First-principles data

At the r2SCAN+rVV10 level, a freestanding (111)-oriented HfO2 thin film 6 cation layers thick, cut from the ferroelectric orthorhombic Pca2_1 phase (polar c axis, 1×2 supercell, 2 OH⁻ adsorbed on the positive surface and as many H⁺ on the negative surface per 90 Å² cell) (remark: not checked against measurements) shows a ratio of mid-film to bulk polar displacement along the bulk polar direction of 103 %, an in-plane polar displacement of cations relative to anions at the film centre (magnitude) of 0.234 angstrom and an out-of-plane cation displacement relative to the anions at the slab centre (towards the positive face) of 0.180 angstrom.
According to r2SCAN+rVV10, a free-standing (10-10) film of 6 cation layers cut from wurtzite (P63mc) AlN (2×1 cell, with 2 HCl taken up on each face per 31 Å² cell) (remark: not checked against measurements) has a ratio of mid-film to bulk polar displacement along the bulk polar direction of 100 %, an in-plane polar displacement of cations relative to anions at the film centre (magnitude) of 0.588 angstrom and a mid-film cation–anion polar displacement (out-of-plane magnitude) of 0.000 angstrom.
According to r2SCAN+rVV10, a freestanding (011)-oriented Hf0.5Zr0.5O2 thin film 8 cation layers thick, cut from the ferroelectric orthorhombic Pca2_1 phase (c as the polar axis, Hf and Zr alternating plane by plane, 37 Å² slab cell carrying 1 added Cl⁻ on its positive face and the same number of added H⁺ on its negative face) (remark: not checked against measurements) has a ratio of mid-film to bulk polar displacement along the bulk polar direction of 106 %, an in-plane polar displacement of cations relative to anions at the film centre (magnitude) of 0.214 angstrom and an out-of-plane cation displacement relative to the anions at the slab centre (towards the positive face) of 0.217 angstrom.
At the r2SCAN+rVV10 level, a freestanding (110)-oriented ZrO2 thin film 8 cation layers thick, cut from the ferroelectric orthorhombic Pca2_1 phase (polar axis: c, adsorbed NH3: 1 per face, cell area: 37 Å²) (remark: not checked against measurements) shows a ratio of mid-film to bulk polar displacement along the bulk polar direction of 91 %, an in-plane polar displacement of cations relative to anions at the film centre (magnitude) of 0.264 angstrom and a mid-film cation–anion polar displacement (out-of-plane magnitude) of 0.000 angstrom.
At the r2SCAN+rVV10 level, an unsupported (0001) nanosheet of 7 cation layers taken from the wurtzite polymorph of GaN (P6_3mc) (nothing adsorbed on either face) (remark: not checked against measurements) shows a ratio of mid-film to bulk polar displacement along the bulk polar direction of 92 %, an in-plane polar displacement of cations relative to anions at the film centre (magnitude) of 0.000 angstrom and an out-of-plane cation displacement relative to the anions at the slab centre (towards the positive face) of 0.590 angstrom.
According to r2SCAN+rVV10, a free-standing (11-20) film of 8 cation layers cut from wurtzite (P63mc) ZnO (bare) (remark: not checked against measurements) has a ratio of mid-film to bulk polar displacement along the bulk polar direction of 102 %, an in-plane polar displacement of cations relative to anions at the film centre (magnitude) of 0.636 angstrom and a mid-film cation–anion polar displacement (out-of-plane magnitude) of 0.001 angstrom.